DFT results

With DFT (r2SCAN), we obtain for the (211) surface plane of Ca6Ag16N (space group Im-3m, no. 229) (terminated by half a plane of Ca2Ag2 over 2 Ag) a mean of the two principal surface stresses (tension positive) of 0.7 N/m.